formula	space group	system	theory	surface energy per unit area [J/m²]
GaNbO4(110) slab	#109	9.3-Å-thick slab	r2SCAN	0.96
Mg2IrZn2	C2/c	(001) surface, 6.6 Å film	PBEsol	1.32